Simulation summary

DFT (PBEsol) run on Zr2Ni2In intermetallic [Cmmm], (110) surface plane, film thickness 11.3 Å finished: near-Fermi-level density of states (DOS, window half-width ≈ 0.2 eV) = 0.837 states/eV per atom
HSE12s run on Mg4Ag5Zn, (110) film, about 9 Å thick, with Cd for the outermost Mg (remark: doubtful) finished: near-Fermi-level density of states (DOS, window half-width ≈ 0.2 eV) = 0.252 states/eV per atom